Computed values

Task: estimate the r²SCAN result for bronze-phase titanium dioxide.
Answer: ΔE vs. anatase 4.47 meV per atom